Within GGA-PBEsol, MgBeH₂F₂ in C2 (remark: doubtful: the cell and its end members may not have kept one structure) is found to have an alloy formation enthalpy from the I212121 parent compounds BeHF and MgHF of -9.847 meV atom⁻¹.